{"compound": "SrPdZn2Si", "space_group": "Imm2", "method": "r2SCAN meta-GGA", "ΔE_f [eV per atom]": -0.49}
{"compound": "CaGa2Al2", "space_group": "I4/mmm", "method": "r2SCAN meta-GGA", "ΔE_f [eV per atom]": -0.41}
{"compound": "orthorhombic AuBa₄Si₂₂", "space_group": "No. 40", "method": "r2SCAN meta-GGA", "ΔE_f [eV per atom]": -0.21}
{"compound": "rhombohedral GaHoRb₂I₆", "space_group": "No. 148", "method": "r2SCAN+rVV10", "ΔE_f [eV per atom]": -1.38}
{"compound": "monoclinic Cu₅Ni₂La₄", "space_group": "No. 10", "method": "r2SCAN meta-GGA", "ΔE_f [eV per atom]": -0.15}
{"compound": "triclinic WFeMg₂O₆", "space_group": "No. 1", "method": "r2SCAN+U", "ΔE_f [eV per atom]": -2.43}
{"compound": "LiGdYbS3", "space_group": "C2/m", "method": "r2SCAN meta-GGA", "ΔE_f [eV per atom]": -2.16}
{"compound": "orthorhombic Zn₄Au₅", "space_group": "No. 71", "method": "r2SCAN meta-GGA", "ΔE_f [eV per atom]": -0.17}
{"compound": "cubic EuNaRb₂Cl₆", "space_group": "No. 225", "method": "r2SCAN+rVV10", "ΔE_f [eV per atom]": -2.31}
{"compound": "tetragonal Ru₂YGeSi", "space_group": "No. 107", "method": "r2SCAN meta-GGA", "ΔE_f [eV per atom]": -0.84}
{"compound": "monoclinic MgAg₂P₂S₆", "space_group": "No. 15", "method": "r2SCAN meta-GGA", "ΔE_f [eV per atom]": -0.57}
{"compound": "monoclinic CdCe₂Na₃S₆", "space_group": "No. 12", "method": "r2SCAN meta-GGA", "ΔE_f [eV per atom]": -1.72}
{"compound": "orthorhombic Ag₅PtPd₂", "space_group": "No. 71", "method": "r2SCAN meta-GGA", "ΔE_f [eV per atom]": 0.01}
{"compound": "rhombohedral ordered LaIn₀.₂₅Al₀.₇₅", "space_group": "No. 166", "method": "r2SCAN meta-GGA", "ΔE_f [eV per atom]": -0.44}
{"compound": "K2Cu2SeS", "space_group": "Amm2", "method": "r2SCAN+rVV10", "ΔE_f [eV per atom]": -0.81}
{"compound": "Ca2Pd4InSi3", "space_group": "P-4m2", "method": "r2SCAN meta-GGA", "ΔE_f [eV per atom]": -0.73}
{"compound": "tetragonal SnMnTl₂Se₄", "space_group": "No. 121", "method": "r2SCAN+rVV10", "ΔE_f [eV per atom]": -0.60}
{"compound": "cubic Pd₇Ca", "space_group": "No. 225", "method": "r2SCAN meta-GGA", "ΔE_f [eV per atom]": -0.28}
{"compound": "orthorhombic Rh₃Tb₂Ge₅", "space_group": "No. 72", "method": "r2SCAN meta-GGA", "ΔE_f [eV per atom]": -0.85}
{"compound": "monoclinic Pd₅B₂", "space_group": "No. 15", "measured": "formation enthalpy = -179.3 kJ/mol (Mn5C2 type)", "method": "r2SCAN meta-GGA", "ΔE_f [eV per atom]": -0.26}
{"compound": "Ba4Rh3NbO12", "space_group": "R-3m", "method": "r2SCAN meta-GGA", "ΔE_f [eV per atom]": -2.29}
{"compound": "monoclinic ordered RbSr₀.₅Ca₀.₅Br₃", "space_group": "No. 14", "method": "r2SCAN+rVV10", "ΔE_f [eV per atom]": -2.23}
{"compound": "Y10Au3As8O10", "space_group": "I4", "method": "r2SCAN meta-GGA", "ΔE_f [eV per atom]": -2.48}
{"compound": "La9MgIn2", "space_group": "P4/mmm", "method": "r2SCAN meta-GGA", "ΔE_f [eV per atom]": -0.27}
{"compound": "SrBiSe3", "space_group": "C2/m", "method": "r2SCAN+rVV10", "ΔE_f [eV per atom]": -1.05}
{"compound": "LaAu2AlSn", "space_group": "P4/nmm", "method": "r2SCAN meta-GGA", "ΔE_f [eV per atom]": -0.77}
{"compound": "rhombohedral GdLiTe₂", "space_group": "No. 166", "method": "r2SCAN+rVV10", "ΔE_f [eV per atom]": -1.50}
{"compound": "double perovskite TaGdSr₂O₆", "method": "r2SCAN meta-GGA", "ΔE_f [eV per atom]": -3.42}
{"compound": "NbMnNiIr", "space_group": "Pmmm", "method": "r2SCAN meta-GGA", "ΔE_f [eV per atom]": -0.37}
{"compound": "orthorhombic LiKCsCl₃", "space_group": "No. 63", "method": "r2SCAN+rVV10", "ΔE_f [eV per atom]": -2.22}
{"compound": "tetragonal In₆AuBa", "space_group": "No. 123", "method": "r2SCAN meta-GGA", "ΔE_f [eV per atom]": -0.43}
{"compound": "RbLi7Si2O8", "space_group": "C2/m", "method": "r2SCAN meta-GGA", "ΔE_f [eV per atom]": -2.52}